Simulation summary

r2SCAN gives Rb3Lu(PO4)2 in P-3m1 a D$_{calc}$ of 4.61 g/cm3, an E$_{compound}$ − E$_{competing}$ phases of -38 meV atom⁻¹ and a cohesion energy of 5.34 eV/atom.

r2SCAN predicts that YbPdAl2 in Cmcm (no spin) has a D$_{calc}$ of 7.29 g/cm3, a cohesion energy of 4.09 eV/atom and a DOS(E$_F$) of 0.824 per eV per atom.